First-principles data

r2SCAN molecular dynamics gives a PKA on the O sublattice of Al2O3 (corundum phase, 190 atoms, 0 K, recoil atom 4-fold coordinated by Al, initial velocity at ≈3° to [10-10] and 39° to the vector toward a coordinating atom, along a line passing 0.2 Å from the O atom 2.9 Å in front) (remark: not checked against measurements) an energy stored in the relaxed damage (after a recoil of 56.3 eV) of 11.47 eV and an energy stored in the relaxed damage (after a recoil of 61.6 eV) of 11.47 eV.

DFT (r2SCAN) predicts that a PKA on the Si sublattice of ordered Si0.5Ge0.5 (F-43m) (4-fold coordinated by Ge, 144 atoms in the cell, 0 K, knock-on direction ≈3° from [-1-1-1] and 68° from an outward bond vector, Ge atom 4.1 Å ahead and 2.1 Å off that line, one run with recoil energy 9.95 eV) (remark: not checked against measurements) has an energy stored in the relaxed damage of 7.02 eV.

DFT (r2SCAN) predicts that a PKA on the N sublattice of AlN (P6_3mc) (wurtzite, PKA bonded to 4 Al, 192-atom supercell at 0 K, recoil direction [0.19 0.81 -1 0.17], 14° from the direction to a bonded neighbor, impact parameter 0.4 Å with the Al atom 1.8 Å ahead, single trajectory at a PKA energy of 61.6 eV) (remark: not checked against measurements) has an energy stored in the relaxed damage of 9.60 eV.

RPBE on r2SCAN geometries gives a recoiling N atom in Si3N4 (β-Si3N4 structure, on a threefold axis, bonded to 3 Si, 182-atom cell at 0 K, kicked along [-0.81 1 -0.19 -0.42], 18° from pointing at a bonded neighbour, on a line that passes 0.6 Å from the Si atom 1.6 Å ahead, one trajectory after a recoil of 32.6 eV) (remark: not checked against measurements) an energy stored in the relaxed damage of 9.23 eV.

r2SCAN molecular dynamics predicts that a PKA on the C sublattice of C (Fd-3m) (PKA coordinated by 4 C, 184-atom supercell, 0 K, recoil direction [0.69 1 -0.38], 54° from the direction to a bonded neighbor, impact parameter 0.8 Å with the C atom 4.3 Å ahead) (remark: not checked against measurements) has an energy stored in the relaxed damage (after a recoil of 51.4 eV) of 18.32 eV.

DFT (r2SCAN) predicts that a recoiling Ge atom in Ge (Fd-3m) (bonded to 4 Ge, 144-atom cell at 0 K, kicked about 3° off [110], 37° from pointing at a bonded neighbour, on a line that passes 0.2 Å from the Ge atom 4.0 Å ahead, one trajectory after a recoil of 32.6 eV) (remark: not checked against measurements) has an energy stored in the relaxed damage of 6.16 eV.

r2SCAN molecular dynamics gives a PKA on the O sublattice of SiO2 (180-atom α-quartz-type supercell at 0 K, primary knock-on atom with 2 bonded Si neighbors, impulse tilted approx. 3° from [11-20] and 22° from the direction toward one of them, O atom at forward distance 4.9 Å and perpendicular distance 0.3 Å) (remark: not checked against measurements) an energy stored in the relaxed damage (after a recoil of 39.1 eV) of 5.89 eV and an energy stored in the relaxed damage (after a recoil of 42.8 eV) of 7.74 eV.